Calculated properties

BeAg2SnTe4 (I-42m) by PET-MAD-S 1.6 (machine-learned potential) → arithmetic mean of the Voigt and Reuss shear moduli 17.55 GPa, modulus of elasticity (Hill average) 46.46 GPa, elastic constant C11 55.72 GPa, elastic constant C12 36.58 GPa, elastic constant C13 36.46 GPa, elastic constant C33 65.87 GPa